First-principles data

- SrZrPd<sub>2</sub> in P4/mmm, tetragonal, neutral v<sub>Sr</sub> center, 32 atoms/cell: r2SCAN+D3(BJ) density of states within about 0.4 eV of the Fermi level 0.576 states/eV per atom
- Sc3ZnAl3Ge2 in P31m, Ga substituting for Ge, 1 in 6: HSE06 density of states within about 0.4 eV of the Fermi level 0.365 states/eV per atom